Computed values

r²SCAN+D3(BJ)-ATM gives monoclinic V₃NbO₁₀ in Pm, #6 (remark: doubtful: the cell and its end members may not have kept one structure) an energy of mixing from V2O5 and Nb2O5 in the P21/m structure of 14.91 meV/atom.
SCAN+rVV10 predicts that Nb3VO10 in Pm (remark: doubtful: the cell and its end members may not have kept one structure) has an energy of mixing from V2O5 and Nb2O5 in the P21/m structure of 27.46 meV/atom.